When BiNiO3 (space group P21/m) is calculated with r2SCAN+U, the formation energy is -1.2 eV per atom.